Computed values

Q: What does rev-vdW-DF2 give for PdRb2Br4Cl2 (I4/mmm) (remark: doubtful: it includes the strain energy of another functional's geometry)?
A: The formation energy is -1.31 eV/atom.

Task: estimate the r2SCAN result for ordered Hg0.2Mg0.7Zn0.1Se0.2Te0.8 (Cm) (remark: doubtful: it includes the strain energy of another functional's geometry).
Answer: formation energy -0.89 eV/atom

Q: What does WC give for Ti5SiCN3 (Imm2) (remark: doubtful: it includes the strain energy of another functional's geometry)?
A: The formation energy is -1.38 eV/atom.

Task: estimate the PBEsol result for NbRb2Br2I4 (C2/m) (remark: doubtful: a missing or small moment may come from starting with too little spin, or none).
Answer: formation energy -1.23 eV/atom

Q: What does rVV10 give for AuRb4Br2Cl (P2/m) (remark: doubtful: it includes the strain energy of another functional's geometry)?
A: The formation energy is -1.61 eV/atom.

Task: estimate the r2SCAN result for Cd4La3GdPd8 (R-3m) (remark: doubtful: it includes the strain energy of another functional's geometry).
Answer: formation energy -0.70 eV/atom

Q: What does r2SCAN+D3(BJ) give for GaCuV2 (P21/m)?
A: The formation energy is -0.13 eV/atom.

Q: What does r2SCAN give for Ga2AlZn2AuY3 (Amm2)?
A: The formation energy is -0.67 eV/atom.

Q: What does PBEsol give for ordered ZnSe0.125Te0.875 (Pmm2)?
A: The formation energy is -0.42 eV/atom.

Task: estimate the SevenNet-l3i5 (machine-learned potential) result for BiAgBaSe3 (P21/m).
Answer: formation energy -0.89 eV/atom

Q: What does HSE06 give for Ag2SrTe2 (I4/mmm) (remark: doubtful: it includes the strain energy of another functional's geometry)?
A: The formation energy is -0.82 eV/atom.

Q: What does r2SCAN give for PtCoFe (P-6m2)?
A: The formation energy is -0.17 eV/atom.

Q: What does PBEsol give for ordered Cs0.5K0.5MgSb0.5As0.5 (Imm2)?
A: The formation energy is -0.63 eV/atom.

Task: estimate the LDA result for MnCoFe2Pd6Ni6 (I4mm) (remark: doubtful: it includes the strain energy of another functional's geometry).
Answer: formation energy 0.03 eV/atom

Q: What does r2SCAN+rVV10 give for Bi4Se3S5 (Cm) (remark: doubtful: it includes the strain energy of another functional's geometry)?
A: The formation energy is -0.39 eV/atom.

Task: estimate the BEEF-vdW result for Sc2Co3Au4 (Fmmm) (remark: doubtful: it includes the strain energy of another functional's geometry).
Answer: formation energy -0.35 eV/atom

Task: estimate the SevenNet-0 (machine-learned potential) result for BaAgSn (P213).
Answer: formation energy -0.49 eV/atom

Q: What does LAK give for BiSrNa (P-62m) (remark: doubtful: it includes the strain energy of another functional's geometry)?
A: The formation energy is -0.77 eV/atom.

Q: What does r2SCAN give for Al4AgCo2 (R-3m) (remark: doubtful: it includes the strain energy of another functional's geometry)?
A: The formation energy is -0.14 eV/atom.

Task: estimate the PET-OMat-S+D3(BJ) (machine-learned potential) result for PtZr4HfS12 (C2/m).
Answer: formation energy -1.43 eV/atom

Q: What does PBEsol give for Cd6YLa (P4/mmm)?
A: The formation energy is -0.31 eV/atom.

Measurements on GaS (P63/mmc) find a formation enthalpy of -194.1 kJ/mol (298 K).
Q: What does PET-OMAD-S+D3(BJ) (machine-learned potential) give for GaS (C2/m)?
A: The formation energy is -0.71 eV/atom.

Q: What does LAK give for Hf2MgO5 (Cmcm) (remark: doubtful: it includes the strain energy of another functional's geometry)?
A: The formation energy is -3.70 eV/atom.

Q: What does LDA give for GaInNSb (Pmn21) (remark: doubtful: it includes the strain energy of another functional's geometry)?
A: The formation energy is -0.03 eV/atom.

Q: What does r2SCAN give for GaLa2Te (Cmcm)?
A: The formation energy is -1.25 eV/atom.

Task: estimate the rVV10 result for AgSb2Te4 (R-3m).
Answer: formation energy -0.08 eV/atom

Q: What does LAK give for NiIr3La2 (R-3m) (remark: doubtful: it includes the strain energy of another functional's geometry)?
A: The formation energy is -0.69 eV/atom.

Task: estimate the PBEsol result for ordered Zr1.5Ti0.5MoN3 (C2/m).
Answer: formation energy -1.20 eV/atom

Task: estimate the PET-MAD-S 1.6 (machine-learned potential) result for Au2Ti2C (R-3m).
Answer: formation energy -0.64 eV/atom

Task: estimate the HSE06 result for Ca2Sr4SSe3Te2 (C2/m).
Answer: formation energy -2.08 eV/atom

Q: What does r2SCAN+SOC give for Zn2CdSTe2 (Imm2) (remark: doubtful: it includes the strain energy of another functional's geometry)?
A: The formation energy is -0.63 eV/atom.

Q: What does PBEsol give for Ga2AlCuNiIr (I4mm)?
A: The formation energy is -0.39 eV/atom.